Simulation summary

We ran rev-vdW-DF2 on orthorhombic CuSiO3 [Pmma] (remark: not the ground state) and found that its E_f is -1.96 eV atom⁻¹. When monoclinic TlLa2NaSeS3 [Pm] is calculated with HSE06, the E_f is -1.81 eV atom⁻¹.